DFT results

In5GaTe4Se2, 2D sheet | PET-OMat-S (machine-learned potential) | mixing energy relative to isostructural In5GaSe6 and In5GaTe6 sheets 2.145 meV/atom